Computed values

At the r2SCAN meta-GGA level, AlLu3C2F4 [Cm] shows a lowest Γ-point phonon frequency excluding acoustic modes (imaginary reported as negative) of -188.4 cm-1, a relative permittivity εr (electronic contribution, averaged over directions) of 5.353 and a static refractive index n(0) averaged over directions of 2.314.
According to DFT-LDA, L12 Ru3Nb [Pm-3m] has a lowest Γ-point phonon frequency excluding acoustic modes (imaginary reported as negative) of 144.8 cm-1.
According to DFT-LDA, YLa2Ga3 [P4/mmm] has a lowest Γ-point phonon frequency excluding acoustic modes (imaginary reported as negative) of 65.04 cm-1.
According to SevenNet-0 (machine-learned potential), BaBO3 [P1] has a lowest Γ-point phonon frequency excluding acoustic modes (imaginary reported as negative) of 49.80 cm-1.
At the MACE-MPA-0 (machine-learned potential) level, Cu5Ag [F-43m] shows a lowest Γ-point phonon frequency excluding acoustic modes (imaginary reported as negative) of 37.21 cm-1.
According to PET-MAD-S 1.6+D3(BJ) (machine-learned potential), HgCuAgGeSe4 [I-4] (+1% biaxial strain in the (100) plane, other dimensions held) has a lowest Γ-point phonon frequency excluding acoustic modes (imaginary reported as negative) of 22.35 cm-1.
According to rVV10, CuAlCOCl4 [P-1] (+1% uniaxial strain along [100]) has a lowest Γ-point phonon frequency excluding acoustic modes (imaginary reported as negative) of 29.51 cm-1.
According to DFT (PBEsol), AlTiH6 [R-3] has a lowest Γ-point phonon frequency excluding acoustic modes (imaginary reported as negative) of -552.3 cm-1.
According to r2SCAN meta-GGA, PdNb5 [Cmmm] (-1% biaxial strain in the (010) plane) has a lowest Γ-point phonon frequency excluding acoustic modes (imaginary reported as negative) of 111.2 cm-1.
According to B3LYP, Al2In3P2As3 [R3m] has a lowest Γ-point phonon frequency excluding acoustic modes (imaginary reported as negative) of 40.01 cm-1.
At the MACE-MPA-0 (machine-learned potential) level, Ni3Si [Pm-3m] (+4.5% shear strain between [110] and [001]) shows a lowest Γ-point phonon frequency excluding acoustic modes (imaginary reported as negative) of 156.2 cm-1.
According to DFT (PBEsol), Au2AgSn [P4/mmm] has a lowest Γ-point phonon frequency excluding acoustic modes (imaginary reported as negative) of 59.88 cm-1, a phonon-limited in-plane resistivity ρab at room temperature of 11.15 μΩ-cm, a c-axis electron-phonon resistivity at room temperature of 11.69 μΩ-cm, an electron-phonon coupling strength λ of 0.467 and a conduction-electron mean free path at room temperature of 10.99 nm.